Computed values

crystal & space group & method & remark & ΔE_mix vs. I-42d ZnCN2 and I-42d ZnCP2 [meV per atom] \\
\hline
ZnCPN & Fdd2 & DFT (PBEsol) & doubtful: the cell and its end members may not have kept one structure & 15.10 \\